Calculated properties

formula	symmetry	case	theory	remark	E_f [eV]
ordered Zr₀.₇₅Ti₀.₂₅N	Pm3̄m	neutral vacancy on the N sublattice (VN) (next to 2 Ti and 4 Zr), vs. pure elements, 32 atoms/cell	DFT-r2SCAN	-	3.46
ordered GaP₀.₅As₀.₅	Cm	neutral vacancy on the P sublattice (VP) (site 1 of 2), vs. pure elements, 32 atoms/cell	DFT-r2SCAN	-	3.81
γ-CaSO₄	P6₂22	neutral vacancy on the S sublattice (VS), vs. pure elements, 36 atoms/cell	DFT-PBEsol	-	9.27
GaAl₂N₃	Cmc2₁	neutral vacancy on the N sublattice (VN) (next to 4 Al), vs. pure elements, 24 atoms/cell	DFT (LDA)	doubtful: it includes the strain energy of another functional's geometry	6.26
ordered Cd₀.₆Hg₀.₂Zn₀.₂Se	Cm	neutral vacancy on the Zn sublattice (VZn), vs. pure elements, 40 atoms/cell	DFT-r2SCAN	-	3.58
SiGe5N8	Pm	neutral N vacancy (site 7 of 8), 28-atom cell, from the pure elements	SevenNet-l3i5 (machine-learned potential)	-	3.76
RbBe₂BO₃F₂	R32	neutral vacancy on the F sublattice (VF), vs. pure elements, 36 atoms/cell	DFT-r2SCAN	-	7.01
Cd6TeS3Se2	Cm	neutral Se vacancy (site 2 of 2), 36-atom cell, from the pure elements	DFT-PBE	-	2.77
HfSnPtSe₆	P3m1	neutral Sn on the Se site (SnSe) (site 5 of 6), vs. pure elements, 36 atoms/cell	r2SCAN+D3(BJ)	-	1.72
InSb	Cmcm	neutral Sb-on-In antisite (site 1 of 2), 24-atom cell, Sb-rich	DFT-PBE	-	0.25
LiYHfZr	P3m1	neutral vacancy on the Li sublattice (VLi), vs. pure elements, 36 atoms/cell	DFT-PBEsol	-	1.09
ordered Cs₀.₅K₀.₅HF₂	I422	neutral vacancy on the Cs sublattice (VCs), (001) biaxial strain ε = -1.5%, 32-atom cell, relative to the pure elements	MACE-MPA-0 (machine-learned potential)	-	4.33